Within r2SCAN, Li3Au3In2 in No. 160 is found to have a colour CIELAB (L*) of 85, a colour CIELAB (a*) of -1, a colour CIELAB (b*) of 1 and a colour CIELAB (C*) of 1. Rh4CuZnGa2 in No. 123 was studied in r2SCAN, where its elastic constant (C11) equals 348 GPa, its elastic constant (C12) equals 118 GPa, its elastic constant (C13) equals 170 GPa, its elastic constant (C33) equals 298 GPa, its elastic constant (C44) equals 115 GPa and its elastic constant (C66) equals 62.9 GPa. Within r2SCAN, Ta4Nb2Sn3C3 in No. 15 is found to have a states at Fermi level with spin-orbit coupling of 0.36 per eV per atom. Sr2AgAl4Ge3 in No. 115 was studied in r2SCAN, where its wavelength (dip in reflectance) equals 590 nm and its reflectance (dip in reflectance) equals 50 %.